First-principles data

[SevenNet-0+D3(BJ) (machine-learned potential)] S1 Se3 Zr4 (C2): volume = 19 Å³/atom